Formula, Symmetry, Functional, Cell volume per atom [Å³/atom]
Al3Cu4Hf, P4/mmm, DFT-LDA, 13.3